DFT results

PBE gives the (110) surface of Mg3ZnO4 (space group P4/mmm) (10.6 Å film) (remark: doubtful: it includes the strain energy of another functional's geometry) a surface energy of 0.90 J m⁻². PBEsol gives the (110) surface plane of NiPdFeMn (space group Pmm2, no. 25) (t_film = 8.5 Å) a surface energy of 1.98 J m⁻². PBE predicts that the (11-20) surface plane of ZrSiC2 (space group P63mc, no. 186) (t_film = 6.6 Å) (remark: doubtful: it includes the strain energy of another functional's geometry) has a surface energy of 1.24 J m⁻². WC predicts that the (11-20) surface plane of CuBi (space group P63/mmc, no. 194) (t_film = 6.6 Å) has a surface energy of 0.86 J m⁻². vdW-DF2 gives the (11-20) surface plane of SnMgSSe (space group R3m, no. 160) (t_film = 7.8 Å) (remark: doubtful: it includes the strain energy of another functional's geometry) a surface energy of 0.24 J m⁻². PBE predicts that the (11-20) surface of GaAl2SbAs2 (space group P3m1) (8.4 Å film) has a surface energy of 0.53 J m⁻². PET-OMat-S (machine-learned potential) predicts that the (010) surface plane of PtZrSi2 (space group Pmc21, no. 26) (t_film = 6.9 Å) has a surface energy of 2.06 J m⁻². PBE gives the (100) surface of TiNbO4 (space group I-4m2) (5.9 Å film) a surface energy of 0.64 J m⁻². PBEsol gives the (010) surface of FeB-type TiSi (space group Pnma) (7.2 Å film) a surface energy of 2.19 J m⁻². PBE predicts that the (001) surface plane of PtTiSi (space group Pnma, no. 62) (t_film = 14.8 Å) has a surface energy of 2.25 J m⁻². LDA predicts that the (100) surface plane of FeNaAs (space group P4/nmm, no. 129) (t_film = 9.7 Å) (remark: doubtful) has a surface energy of 1.34 J m⁻². PET-OMAD-S (machine-learned potential) gives the (11-20) surface plane of MoSiC2 (space group P63mc, no. 186) (t_film = 4.7 Å) a surface energy of 1.95 J m⁻². PBEsol predicts that the (010) surface plane of ordered Hf0.5Ti0.5Si0.5Ge0.5 (space group Pm, no. 6) (t_film = 9.2 Å) has a surface energy of 1.84 J m⁻². PBEsol gives the (11-20) surface of Au2AlSn (space group P-6m2) (6.1 Å film) a surface energy of 0.89 J m⁻². PBE gives the (010) surface of HfNiGeSi (space group P21/m) (5.5 Å film) (remark: doubtful: it includes the strain energy of another functional's geometry) a surface energy of 1.61 J m⁻². r²SCAN gives the (11-20) surface plane of BiSnCuAu (space group P3m1, no. 156) (t_film = 4.4 Å) (remark: doubtful: it includes the strain energy of another functional's geometry) a surface energy of 0.50 J m⁻².